Calculations on an O atom (bonded to 2 Ga and 2 Zn; 3.33 Å from the defect) at interstitial H (charge +1; as a hydroxyl; nearest metals Ga at 2.4 Å, Zn at 2.7 Å, Zn at 2.9 Å, Zn at 2.9 Å and Ga at 3.1 Å) in InGaZnO$_4$ in a low-density amorphous state at 5.24 g/cm³ with HSE06 on r2SCAN geometries (remark: such values missed their lab check; a learned potential made the glass) yield a ¹⁷O NMR quadrupolar coupling parameter C_Q of 4.47 MHz.